Q: What does LDA give for the trigonal CoAg$_2$Cu$_3$(11$\bar{2}$0) surface (P$\bar{3}$m1) (film 8.0 angstroms in thickness) (remark: doubtful)?
A: The E$_{vac}$ − E$_F$ is 4.7 eV.

Q: What does PBEsol give for the (11-20) surface of Ta2NbWC2 (P3m1) (9.3 Å film)?
A: The E$_{vac}$ − E$_F$ is 3.8 eV.

Q: What does HSE06 give for the (101) surface of V5Se4 (I4/m) (12.3 Å film) (remark: doubtful: the cells may differ in a second way, such as a distortion that only some of them made, so their differences needn't come from the stated change)?
A: The E$_{vac}$ − E$_F$ is 4.0 eV.

Task: estimate the PBEsol result for the orthorhombic TiV$_6$Mo$_5$(010) surface (Cmmm) (film 6.5 angstroms in thickness).
Answer: E$_{vac}$ − E$_F$ 4.8 eV

Q: What does r2SCAN give for the triclinic SnHgS$_2$(100) surface (P$\bar{1}$) (film 11.2 angstroms in thickness)?
A: The E$_{vac}$ − E$_F$ is 5.2 eV.

Q: What does PBEsol give for the (010) surface of YHf5N6 (C2/m) (4.8 Å film)?
A: The E$_{vac}$ − E$_F$ is 3.7 eV.

Task: estimate the r2SCAN result for the tetragonal Nb$_5$Mo$_4$Ru(110) surface (P4/mmm) (film 9.0 angstroms in thickness).
Answer: E$_{vac}$ − E$_F$ 4.5 eV

Task: estimate the PBEsol result for the (10-10) surface of YbAuSb (P63mc) (8.1 Å film).
Answer: E$_{vac}$ − E$_F$ 4.4 eV

Task: estimate the PBEsol result for the tetragonal ordered TaW$_{0.2}$Mo$_{0.8}$(110) surface (P4/mmm) (film 6.8 angstroms in thickness).
Answer: E$_{vac}$ − E$_F$ 4.8 eV

Q: What does BEEF-vdW give for the orthorhombic Ni$_3$Cu$_2$Ga(010) surface (Cmmm) (film 10.9 angstroms in thickness)?
A: The E$_{vac}$ − E$_F$ is 4.9 eV.

Q: What does r2SCAN give for the hexagonal YAlSi(10$\bar{1}$0) surface (P$\bar{6}$2m) (film 6.0 angstroms in thickness)?
A: The E$_{vac}$ − E$_F$ is 3.0 eV.

Task: estimate the AM05 result for a (101) film of Fe4CoSi (about 11 Å thick (on the ordered crystal's own axes)).
Answer: E$_{vac}$ − E$_F$ 3.8 eV

Q: What does MVS give for the trigonal Fe$_2$Co$_3$Ge(10$\bar{1}$0) surface (P$\bar{3}$m1) (film 13.8 angstroms in thickness)?
A: The E$_{vac}$ − E$_F$ is 4.1 eV.

Q: What does SG4 give for the (100) surface of alpha-WB (I41/amd) (7.8 Å film)?
A: The E$_{vac}$ − E$_F$ is 4.6 eV.

Task: estimate the SCAN+rVV10 result for the trigonal Hf$_3$NbAl$_2$(11$\bar{2}$0) surface (P$\bar{3}$m1) (film 9.5 angstroms in thickness).
Answer: E$_{vac}$ − E$_F$ 4.4 eV

Task: estimate the r2SCAN+SOC result for the (10-10) surface of Au5Cu (P-62m) (4.2 Å film) (remark: doubtful).
Answer: E$_{vac}$ − E$_F$ 5.3 eV

Task: estimate the r2SCAN result for the orthorhombic SrPd$_2$Sb(100) surface (Pnma) (film 3.9 angstroms in thickness).
Answer: E$_{vac}$ − E$_F$ 3.4 eV

Task: estimate the LDA result for the (010) surface of Cu5Sb (C2/m) (5.6 Å film).
Answer: E$_{vac}$ − E$_F$ 4.7 eV

Task: estimate the BEEF-vdW result for the tetragonal MgPdAu$_6$(100) surface (I4/mmm) (film 10.0 angstroms in thickness).
Answer: E$_{vac}$ − E$_F$ 5.0 eV

Q: What does r2SCAN+rVV10+SOC give for the trigonal ZrNbAlC(11$\bar{2}$0) surface (P$\bar{3}$m1) (film 8.0 angstroms in thickness)?
A: The E$_{vac}$ − E$_F$ is 3.3 eV.

Task: estimate the r2SCAN result for the (010) surface of MgPt2Si2 (C2/m) (3.4 Å film).
Answer: E$_{vac}$ − E$_F$ 4.6 eV

Q: What does r2SCAN give for the (010) surface of La2PdCu (Amm2) (5.9 Å film)?
A: The E$_{vac}$ − E$_F$ is 3.2 eV.

Q: What does PBEsol give for the monoclinic FeNi$_3$P$_2$(110) surface (C2/c) (film 13.5 angstroms in thickness)?
A: The E$_{vac}$ − E$_F$ is 4.9 eV.

Task: estimate the HSE12s result for the orthorhombic Y$_2$Ni$_2$Ga(100) surface (Immm) (film 4.1 angstroms in thickness).
Answer: E$_{vac}$ − E$_F$ 3.3 eV